DFT results

| Formula | System | Theory | Remark | Initial-state Ga 1s binding-energy shift (relative to its element's mean in the defect-free film) [eV] | Initial-state Ga 1s binding-energy shift (relative to the same atom without the defect) [eV] |
|---|---|---|---|---|---|
| a-In-Ga-O (cation ratio In:Ga = 1:5) | Ga atom (bonded to 4 O; 3.85 Å from the defect) at an O vacancy holding one H (charge -1; as H on metal; the missing O was bonded to 1 In and 2 Ga; nearest metals In at 1.9 Å, Ga at 2.0 Å, Ga at 2.8 Å, Ga at 3.5 Å and Ga at 3.6 Å) | r2SCAN | not checked against measurements; a learned potential made the glass; it may ionize in a larger cell; metals trap two of the electrons, and in HSE06 such forms are almost never as stable as charge +1; without the cell's charged background, about 0.2 eV higher per unit of positive charge; with the core hole its sign may differ | -0.24 | -0.04 |